Simulation summary

With hybrid DFT (HSE06), we obtain for In₄GaP₃As₂ (space group Imm2) ((001) in-plane biaxial strain of +2%) a computed band gap of 0.91 eV.
With hybrid DFT (HSE06), we obtain for RbHg₂ScTe₄ (space group I222) (sheared by +0.75% between the [010] and [100] axes) a computed band gap of 2.06 eV.